Simulation summary

Atomic H_ads on the (0001) face of Ru [P63/mmc] (one H atom for each 8.1 Å of step, attached to 2 Ru on the edge of the square-microfaceted close-packed A step, on a non-reconstructed (01-19) vicinal face whose terraces average 10.5 Å across and are bounded alternately by A and B steps) was studied in RPBE on rescaled PBEsol geometries (remark: not checked against measurements), where its energy relative to the most stable terrace site equals -0.01 eV.